DFT results

DFT (r2SCAN) gives Cu3CdO4 in R-3m, No. 166 an electronic density of states near the Fermi level (within about 0.4 eV) of 0.684 states/eV per atom.

DFT (r2SCAN) predicts that Ta2Si5C4Ge3 in R3m, No. 160 (under 1 GPa pressure) has an electronic density of states near the Fermi level (within about 0.4 eV) of 0.355 states/eV per atom.

rev-vdW-DF2 predicts that Zr5Se6Te4 in P-3m1 has an electronic density of states near the Fermi level (within about 0.4 eV) of 0.278 states/eV per atom.

DFT (PBEsol) predicts that Rh10SnGe5 in Pm (+3% biaxial strain in the (001) plane) has an electronic density of states near the Fermi level (within about 0.4 eV) of 0.558 states/eV per atom, an E(ε) − E(0) of 19.85 meV/atom and a half-trace of the in-plane stress tensor (compression negative) of 6.917 GPa.

DFT (PBEsol) predicts that Mg2HgO3 in P2/m, No. 10 has an electronic density of states near the Fermi level (within about 0.4 eV) of 0.144 states/eV per atom.

hybrid DFT (HSE06) predicts that Fe6C3N2 in R-3m, No. 166 (under 6 GPa pressure) has an electronic density of states near the Fermi level (within about 0.4 eV) of 0.251 states/eV per atom.

TM gives Mg4Ag2Au4InPb in P2/m an electronic density of states near the Fermi level (within about 0.4 eV) of 0.287 states/eV per atom.

DFT (LDA) gives Au8Zn2Al in C2/m, No. 12 an electronic density of states near the Fermi level (within about 0.4 eV) of 0.270 states/eV per atom.

DFT (PBEsol) predicts that α-Ta3Ge has an electronic density of states near the Fermi level (within about 0.4 eV) of 0.656 states/eV per atom.

r²SCAN-L gives AlGaSnBi2 in P42/mmc, No. 131 an electronic density of states near the Fermi level (within about 0.4 eV) of 0.507 states/eV per atom.

r²SCAN+rVV10+SOC predicts that Pt3ZnSb2 in Cmcm, No. 63 has an electronic density of states near the Fermi level (within about 0.4 eV) of 0.378 states/eV per atom.

hybrid DFT (HSE06) gives CdMnGe in P4/nmm, No. 129 an electronic density of states near the Fermi level (within about 0.4 eV) of 0.244 states/eV per atom and a maximum spin magnetic moment on a single atom of 4.308 μB.

DFT (PBEsol) gives WPt6Ti5 in Cmmm an electronic density of states near the Fermi level (within about 0.4 eV) of 0.800 states/eV per atom, a Voigt–Reuss–Hill shear modulus of 110.2 GPa, a Hill Young's modulus E_H of 285.5 GPa, a polycrystalline Poisson's ratio ν (Hill average) of 0.296, an aggregate compressional wave velocity V_P of 5.077 km/s and a polycrystalline transverse sound velocity of 2.733 km/s.

HSE06+D3(BJ) gives Pt2PdSe6 in P-31m, No. 162 (33% unlike-species pairs, P-31m ordering) an electronic density of states near the Fermi level (within about 0.4 eV) of 0.194 states/eV per atom.

r²SCAN-L gives Cu6BiSbSe8 in Amm2, No. 38 (biaxial ε_∥ = +3.6%, (001) plane) (remark: doubtful: the average over energy may be far from the value at the Fermi level itself, and can even change the other way) an electronic density of states near the Fermi level (within about 0.4 eV) of 0.601 states/eV per atom.

rev-vdW-DF2 predicts that HfZrTiNi4As3P in Pm, No. 6 (remark: doubtful: the average over energy may be far from the value at the Fermi level itself, and can even change the other way) has an electronic density of states near the Fermi level (within about 0.4 eV) of 0.419 states/eV per atom.

DFT (PBEsol) gives Sr2Cu2O5 in Pbam, No. 55 (-3% strain applied along the [001] axis) an electronic density of states near the Fermi level (within about 0.4 eV) of 0.438 states/eV per atom, an E(ε) − E(0) of 5.558 meV/atom and a σ_uniaxial (tensile > 0) of -5.418 GPa.

WC predicts that PtCo5Al6 in Cmmm, No. 65 has an electronic density of states near the Fermi level (within about 0.4 eV) of 0.495 states/eV per atom, a spin polarization near the Fermi level of 23.17 % and a maximum spin magnetic moment on a single atom of 0.346 μB.

DFT (r2SCAN) predicts that Sn3CdO4 in R-3m has an electronic density of states near the Fermi level (within about 0.4 eV) of 0.104 states/eV per atom.

DFT (LDA) gives ZnAl2B6 in P6/mmm, No. 191 (50% unlike-species pairs, P6/mmm ordering) an electronic density of states near the Fermi level (within about 0.4 eV) of 0.114 states/eV per atom.

hybrid DFT (HSE06) predicts that LaMnNP in P4/nmm, No. 129 (alternating spin-up and spin-down (110) planes) has an electronic density of states near the Fermi level (within about 0.4 eV) of 0.278 states/eV per atom, a maximum spin magnetic moment on a single atom of 3.531 μB and an energy referenced to the solution from a ferromagnetic initial guess of 6.66 meV per Mn atom.

HSEsol predicts that IrNi3Cu2 in P-3m1, No. 164 has an electronic density of states near the Fermi level (within about 0.4 eV) of 0.333 states/eV per atom, a spin polarization near the Fermi level of -44.63 % and a maximum spin magnetic moment on a single atom of 1.122 μB.

optB88-vdW gives CrMoPt2Ni12 in Cmmm, No. 65 an electronic density of states near the Fermi level (within about 0.4 eV) of 1.393 states/eV per atom, a spin polarization near the Fermi level of 14.07 % and a maximum spin magnetic moment on a single atom of 1.635 μB.

DFT (PBEsol) gives Au2CuAlTe4 in Aem2, No. 39 an electronic density of states near the Fermi level (within about 0.4 eV) of 0.514 states/eV per atom.